According to an optimally tuned hybrid (PBE-based), Ga3InN4 (P63mc, hexagonal) has a tuned short-range exact-exchange admixture of 20.0 % and a spread of the Wannier function used for tuning of 2.01 Å².